formula, symmetry, theory, remark, result
CaAuP (10-13), No. 194, DFT (r2SCAN), -, electron work function 2.8 eV
Na3LaO3, P-31m, DFT (r2SCAN), -, magnetic moment per atom 0.0 μ_B/atom
LiAlTiO4, P4322, DFT (r2SCAN), -, magnetic moment per atom 0.0 μ_B/atom
TiNb3O6, No. 148, DFT (r2SCAN), -, "V_avg (vs. Li, lower cutoff 0.05 V) 0.69 V; specific capacity for lithium down to 0.05 V 719 mAh/g; ΔV/V (Li half-cell, discharged to 0.05 V) 58 %"
Ba2AlH7, No. 15, r²SCAN+rVV10, -, decomposition energy per H2 released 0.97 eV per molecule
SrNiGe2, Cmcm, DFT (r2SCAN), -, average volume per atom 20 Å³/atom
MgNi3Ga2, P63/mmc, DFT (r2SCAN), -, K0 132 GPa
RbLa(SeO3)2 (001), No. 15, r²SCAN+rVV10, -, E_vac − E_VBM 6.8 eV
CsCl-type TiOs, -, DFT (r2SCAN), -, volumetric mass density 13.52 g/cm^3; ΔE vs. competing phases -275 meV/atom; cohesive energy of the solid 7.21 eV/atom; DOS(EF) 0.16 per eV per atom
stibnite antimony trisulfide (101), No. 62, r²SCAN+rVV10, -, surface energy σ 0.3 J m⁻²
In4Bi3P, P-43m, r²SCAN+rVV10, -, E_f -0.1 eV/atom
ordered CdTe0.25Se0.75, No. 215, "HSE06, with r²SCAN's spin-orbit correction", -, calculated cell absorber Eg 1.24 eV
ThRuSi2, No. 11, DFT (r2SCAN), -, calculated energy gap 0.0 eV
Mn2Pd3 (100), No. 65, DFT (r2SCAN), -, surface energy σ 1.7 J m⁻²
NaV2O4, No. 59, r²SCAN+U, -, calculated min. direct gap 0.33 eV
cubic sodium tungstate (100), -, DFT (r2SCAN), may be polar, surface energy σ 1.4 J m⁻²